BaFeCu5As2 (P4/mmm) was studied in r²SCAN+rVV10, where its net spin moment equals 0.00 μB per atom.
Within r²SCAN+rVV10, Tl2Ag3InTe4 (P21/m) is found to have a net spin moment of 0.00 μB per atom.
Tl2AgSbSe4 (R3m) was studied in r2SCAN meta-GGA, where its net spin moment equals 0.00 μB per atom.
Within DFT (PBE), MoO2Cl2 (C2/m) is found to have a net spin moment of 0.00 μB per atom.
Mn2HfMoO6 (R3) was studied in r²SCAN+U, where its net spin moment equals 0.20 μB per atom.
Within r²SCAN+rVV10, CsLuSnS4 (C2/m) is found to have a net spin moment of 0.00 μB per atom.
Sr2Br3 (P63mc) was studied in r2SCAN meta-GGA, where its net spin moment equals 0.00 μB per atom.
YPtSn (Pnma) was studied in r2SCAN meta-GGA, where its net spin moment equals 0.00 μB per atom.
YMn3B2 (P6/mmm) was studied in DFT (PBE), where its net spin moment equals 0.84 μB per atom.
La2AlNbO6 (P-1) was studied in r2SCAN meta-GGA, where its net spin moment equals 0.00 μB per atom.
Cs2Ag2F9 (C2/m) was studied in r2SCAN meta-GGA, where its net spin moment equals 0.00 μB per atom.
Within r2SCAN meta-GGA, CoNi5 (P-62m) is found to have a net spin moment of 0.92 μB per atom.
Cs5K2Pb8 (R-3m) was studied in r2SCAN meta-GGA, where its net spin moment equals 0.06 μB per atom.
MgCdPN3 (P21) was studied in HSEsol, where its net spin moment equals 0.00 μB per atom.
Within r2SCAN meta-GGA, BaCaAsF (P4/nmm) is found to have a net spin moment of 0.00 μB per atom.
Co4Cr16O39 (Pmm2) was studied in r²SCAN+U (remark: the magnetic order is undecided), where its net spin moment equals 0.41 μB per atom.
Within r²SCAN+rVV10, CuCoBr4 (P-42c) (remark: the magnetic order is undecided) is found to have a net spin moment of 0.00 μB per atom.
TiNi6Ge (P4/mmm) was studied in r2SCAN meta-GGA, where its net spin moment equals 0.00 μB per atom.
Within HSE06 hybrid DFT, Tl4PbO3 (P3m1) is found to have a net spin moment of 0.00 μB per atom.
CsK3F4 (I-43m) was studied in HSE06 hybrid DFT, where its net spin moment equals 0.00 μB per atom.
Ba4I3ClF4 (P4mm) was studied in r2SCAN meta-GGA, where its net spin moment equals 0.00 μB per atom.
CoMoO(PO4) (Imma) was studied in r²SCAN+U, where its net spin moment equals 0.00 μB per atom.
Within r²SCAN+rVV10, BaCa4Sb4 (Cmce) is found to have a net spin moment of 0.00 μB per atom.
Within r²SCAN+rVV10, K2Ca3O4 (R-3m) is found to have a net spin moment of 0.00 μB per atom.
Within r²SCAN+rVV10, PbBrCl (Pnma) is found to have a net spin moment of 0.00 μB per atom.
Within r2SCAN meta-GGA, NiAu(CN)3 (P21/m) is found to have a net spin moment of 0.00 μB per atom.
Within r²SCAN+rVV10, FeO(OH)·2H2O (P21) is found to have a net spin moment of 0.00 μB per atom.
UNTe (P4/nmm) was studied in r2SCAN meta-GGA (remark: the magnetic order is undecided), where its net spin moment equals 0.33 μB per atom.
GeO2 (R3) was studied in HSE06 hybrid DFT, where its net spin moment equals 0.00 μB per atom.
Within DFT (PBE), Rb4HfS4 (P-421c) is found to have a net spin moment of 0.00 μB per atom.
Mn2F5 (P21) was studied in r²SCAN+U (remark: the magnetic order is undecided), where its net spin moment equals 1.29 μB per atom.
Within r2SCAN meta-GGA, LaMgNi4B4 (C2) is found to have a net spin moment of 0.00 μB per atom.